According to EAM (force field), rhombohedral NiAgAl2 intermetallic [#166] (remark: doubtful: it relaxed to a cell whose proportions differ from the given one's by over 8%) has a lowest zone-center optical phonon frequency (negative if imaginary) of 57.81 cm-1.

According to LDA, tetragonal ordered GeSe0.5Te0.5 [#123] (at 2 GPa) has a lowest zone-center optical phonon frequency (negative if imaginary) of -102.5 cm-1.